Formula; Case; Functional; Remark; Energy of the crystal that it was cut from relative to the bulk α (corundum, R-3c) phase [meV per cation]
a free-standing (001) film of 4 cation layers cut from θ (C2/m) Al2O3; indexed on a 11.8 × 2.9 × 5.6 Å cell, bare; r2SCAN on r2SCAN+rVV10 geometries; not checked against measurements; 54.6